Calculated properties

According to rSCAN, MgTiN2 (space group No. 62) has a theoretical E_gap of 0.9 eV.

According to B3LYP, Pb4MgSeTe4 (space group I4/mmm) has a theoretical E_gap of 1.8 eV.